{"compound": "VSnSe4", "system": "atomically thin sheet, biaxially strained in plane by +1.6%", "method": "PBEsol", "calculated band gap E_g [eV]": 0.00}
{"compound": "AlRhCo2", "space_group": "Pmmm", "method": "MACE-MPA-0 (machine-learned potential)", "mean atomic volume [Å³/atom]": 12.4}
{"compound": "SnSeTe", "system": "atomically thin sheet", "method": "PBE", "average DOS within approximately ±0.2 eV of the Fermi level [states/eV per atom]": 0.394}
{"compound": "Cu7In3", "space_group": "C2", "system": "+1% axial strain in the [010] direction", "method": "PBE", "longest In–neighbour distance in the first coordination sphere [Å]": 2.989}
{"compound": "InGaPAs", "space_group": "P3m1", "method": "HSEsol", "calculated E_g^dir [eV]": 0.378}
{"compound": "TaNbSe5", "space_group": "I4mm", "method": "PBE", "mean atomic volume [Å³/atom]": 40.1}
{"compound": "ZrTiGe2Si2", "space_group": "C2", "method": "PBEsol", "average DOS within approximately ±0.2 eV of the Fermi level [states/eV per atom]": 0.355}
{"compound": "WMoSSe3", "space_group": "Cm", "system": "+1.8% shear, axes [010] and [100]", "method": "HSE06@PBE", "remark": "doubtful: the k-points may have missed a band edge, or a crossing of bands", "calculated band gap E_g [eV]": 1.23}
{"compound": "arsenous iodide", "space_group": "R-3", "system": "+2% axial strain in the [1-100] direction", "method": "PBE0@PBE", "calculated E_g^dir [eV]": 3.539}
{"compound": "W3MoO8", "system": "atomically thin sheet", "method": "PW91", "conduction band minimum below the vacuum level [eV]": 5.30}
{"compound": "In3Ga2PAs4", "space_group": "R3m", "method": "GFN1-xTB (tight binding)", "Hill shear modulus [GPa]": 17.00, "modulus of elasticity (Hill average) [GPa]": 46.58, "C11 [GPa]": 87.88, "C12 [GPa]": 43.72, "C13 [GPa]": 41.73, "C33 [GPa]": 108.3}
{"compound": "InB2N2P", "space_group": "P3m1", "method": "MACE-MPA-0 (machine-learned potential)", "remark": "doubtful: it relaxed to a cell whose proportions differ from the given one's by over 8%", "mean atomic volume [Å³/atom]": 10.7}
{"compound": "CdMnSSe", "space_group": "Cm", "system": "under biaxial strain of -0.5% in the (001) plane", "method": "PBEsol", "largest atomic spin magnetic moment [μ_B]": 4.091, "energy difference ΔE with respect to the unstrained lattice [meV atom⁻¹]": 0.273, "mean in-plane stress σ_∥ (positive = tensile) [GPa]": -0.327}
{"compound": "SiHfSe4", "space_group": "Cmmm", "method": "PET-OMAD-S (machine-learned potential)", "frequency of the lowest Γ-point optical mode (negative values denote imaginary frequencies) [1/cm]": -56.46}
{"compound": "HfNiGe", "space_group": "F-43m", "method": "PBEsol", "remark": "doubtful", "static dielectric constant κ": 24.0}
{"compound": "hcp elemental cadmium", "space_group": "P6_3/mmc", "method": "PW91", "ρ × λ parallel to the c axis [10⁻¹⁶ Ω m²]": 10.02}
{"compound": "Li2TaNbO6", "space_group": "R3", "method": "revPBE", "mean atomic volume [Å³/atom]": 11.2}
{"compound": "K2Ag2SeTe", "space_group": "P4mm", "system": "+2.4% axial strain along [001] at fixed cross-section", "method": "PBEsol", "energy difference ΔE with respect to the unstrained lattice [meV atom⁻¹]": 1.781, "uniaxial stress (+ tensile, − compressive) [GPa]": 0.855}
{"compound": "Ta2S5", "space_group": "I4/mmm", "method": "PBE", "average DOS within approximately ±0.2 eV of the Fermi level [states/eV per atom]": 0.435, "ΔE (vs. Pmm2 phase) [meV atom⁻¹]": 88.94}
{"compound": "LiBiH6", "space_group": "R-3", "method": "AM05", "mean atomic volume [Å³/atom]": 10.6}
{"compound": "CdCrO2", "space_group": "P21/m", "method": "PBEsol", "average DOS within approximately ±0.2 eV of the Fermi level [states/eV per atom]": 0.359, "spin polarization near E_F [%]": 60.63, "largest atomic spin magnetic moment [μ_B]": 2.970}
{"compound": "Gd2SSe2", "space_group": "P-6m2", "method": "MACE-MPA-0 (machine-learned potential)", "remark": "without LO-TO splitting", "top zone-centre optical mode [1/cm]": 344}
{"compound": "AgSnF6", "space_group": "P-1", "method": "r2SCAN", "average DOS within approximately ±0.2 eV of the Fermi level [states/eV per atom]": 0.595}
{"compound": "Mg2ZnO3", "space_group": "P-3m1", "system": "+3% uniaxial strain along [0001], other dimensions held", "method": "GW (G₀W₀@PBE)", "calculated E_g^dir [eV]": 4.567}